Computed values

[GGA-PBE] (11-20) Si3CGe2 surface [P3m1, no. 156], 5.4 Å film: work function = 4.64 eV
[GGA-PBEsol] NiAs-type NiBi [P63/mmc], (11-20) surface, 8.2 Å film: work function = 4.37 eV